Simulation summary

| Compound | System | Method | Remark | E_B(O 1s) (adsorbate-free surface E_vac = 0, calibrated to one experimental line) [eV] | O 1s CLS relative to the substrate component [eV] |
|---|---|---|---|---|---|
| (101) surface of α-cristobalite SiO2 with a single-silanol density of 4.9 nm⁻² | O atom (in BCl3HHfO2; bonded to B and Hf; accepting an H bond from O) of the adsorbed product of the step B-O-H* + HfCl4 → B-O-HfCl3* + HCl (earlier: BCl3 binds at O-H and loses Cl as HCl, then H2O replaces the grafted group's Cl with OH, releasing HCl (twice)), coverage 0.61 per nm² | HSE06 ΔSCF on r2SCAN+rVV10 geometries | its lab check passed, but had no case like this; the product may have lower forms | 537.20 | -0.75 |